crystal & symmetry & case & functional & remark & result \\
\hline
the reaction TaBr5(g) + 9/2 SiH3CH3(g) → TaSi2(s) + 5/2 SiBr2(g) + 27/4 H2(g) + 9/2 CH3(g) & - & - & r²SCAN+rVV10//rev-vdW-DF2 & this method missed its lab check, putting depositions too far uphill & electronic reaction energy 11.87 eV; reaction free energy with each gas at 1 bar (200 °C) 5.89 eV; reaction free energy with each gas at 1 bar (300 °C) 4.82 eV; reaction free energy with each gas at 1 bar (400 °C) 3.73 eV \\
gas-phase dissociative electron attachment e⁻ + FeCp(CO) → Fe(CO)⁻ + Cp & - & - & PBE0-D3(BJ)//ωB97X-D3(BJ) & not checked against measurements & thermochemical threshold energy at 0 K 3.09 eV \\
dried amorphous SiO2, with strained, exposed Si and 1.4 free OH per nm² & - & C atom (in C3H8N; bonded to 3 H and N; one of 2 alike) of reacted Hf(NEtMe)4 (split into C6H16HfN2 (on O and Si) and 2 × C3H8N (on Si)), coverage 0.69 per nm² & PBEsol ΔSCF on r²SCAN+rVV10 geometries & not checked against measurements; one small patch, and a learned potential made the glass; the surface is metastable, as it has a lower form; other products may be lower & core-level C 1s binding-energy shift (relative to C bonded to 3 H and N in gaseous Hf(NEtMe)4) 0.11 eV \\
Σ37 (750)[001] symmetric tilt grain boundary in bcc Ta & - & - & r²SCAN + Landauer transport & this method missed its lab check & specific resistance 0.541 fΩ m²; mean electron reflection probability 48.3 %; Landauer conductance per area 0.8931 ×10¹⁵ S/m² \\
a Ga dangling bond (backed by three N) near the interface of SiO2 on the polar faces of GaN & - & 0.7 Å into the GaN from interface 1, the Ga face, (0001), of GaN against SiO2, total charge 0, reaction: Ga• + NH3 → Ga-NH2 + H & HSE06 + transition-state theory with a kT/h prefactor & one path at one site in one model; the dangling bond's spin starts on another atom; the released atom ends up bonded, not free; not checked against measurements & log10 of the zero-point-corrected forward rate per second (at 125 °C) -2.5; log10 of the zero-point-corrected forward rate per second (at 400 °C) 4.1 \\
amorphous oxide with a metal composition of In:Ga:Zn = 4:2:3 & - & O atom (neighbours In at 2.10 Å (which has 5 O), Zn at 2.13 Å (4 O), In at 2.13 Å (6 O), In at 2.17 Å (5 O)), quenched sample no. 3, free of defects & r²SCAN ΔSCF & not checked against measurements; a learned potential made the glass & core-level O 1s binding-energy shift (relative to its element's mean in the defect-free film) -0.10 eV \\
bare Ru(0001) & - & inhibitor layer of methoxytrimethylsilane (bound by SiMe3(OMe) → SiC4H11O* + ½ H2), 1.57 nm² cell & RPBE//r²SCAN+rVV10 & r2SCAN+rVV10 missed its lab check on layers' densities and losses & reaction energy per added molecule (from 0 to 0.6 per nm²) 0.60 eV \\
reaction Cu(iPr-amd)* → Cu(CH3CH(CH2)NC(CH3)NCH(CH3)CH3)* + H* on Al-terminated θ-CuAl2(001) precovered with 3.8 CH3 per nm² & - & 1.83 nm² cell, iPr-amd: N,N'-diisopropylacetamidinate & harmonic transition-state theory on r²SCAN+rVV10//rev-vdW-DF2 & the same calculation in rev-vdW-DF2 missed its lab check on clean surfaces' barriers; the surface itself rearranges; the layer rearranges into a lower form than its reference; the search may have missed a lower arrangement of the layer; may be too fast, as any rise to the separated fragments isn't counted & log10 of the forward rate constant in s⁻¹ (200 °C) -5.9; log10 of the forward rate constant in s⁻¹ (300 °C) -2.7; log10 of the forward rate constant in s⁻¹ (400 °C) -0.5 \\
monoclinic zirconium(IV) oxide & P21/c & substitutional As impurity at the Zr site (As_Zr), in the q = -1 charge state & DFT-r2SCAN & - & distance from As to O (the 2 nearest O) 1.83 Å; stretching force constant between As and O (the 2 nearest O) 10.4 eV/Å²; distance from As to O (the 3rd nearest O) 1.87 Å; stretching force constant between As and O (the 3rd nearest O) 8.9 eV/Å²; distance from As to O (the 4th nearest O) 2.58 Å; stretching force constant between As and O (the 4th nearest O) -0.9 eV/Å² \\
decomposition of chemisorbed or physisorbed NH2CH2CH2N to surface-bound NHCH2CH2N and H on Al/Ni-terminated NiAl(110) & - & - & RPBE//rev-vdW-DF2 & not checked against measurements & reaction energy (each species adsorbed separately) 0.24 eV \\
bare W(110) & - & full inhibitor layer of diethyl sulfide (bound by Et2S → C2H5S* + C2H5*), 1.48 nm² cell, 2.7 molecules per nm² & rev-vdW-DF2//r²SCAN+rVV10 & r2SCAN+rVV10 missed its lab check on layers' densities and losses & mean reaction energy per molecule -2.94 eV; reaction energy of putting back the most weakly held molecule -2.42 eV \\
InGaZnO4 quenched into the amorphous state at 3 K ps⁻¹ & - & O atom (bonded to 1 In and 3 Ga; 3.67 Å from the defect) at interstitial H (charge -1; as a hydroxyl; nearest metals Ga at 2.4 Å, Zn at 2.5 Å, Zn at 2.9 Å, Zn at 2.9 Å and Ga at 3.1 Å) & DFT-r2SCAN & not checked against measurements; a learned potential made the glass; metals trap two of the electrons, and in HSE06 such forms are almost never as stable as charge +1; without the cell's charged background, about 0.2 eV higher per unit of positive charge; with the core hole its sign may differ & initial-state O 1s binding-energy shift (relative to its element's mean in the defect-free film) -0.39 eV; initial-state O 1s binding-energy shift (relative to the same atom without the defect) -0.15 eV \\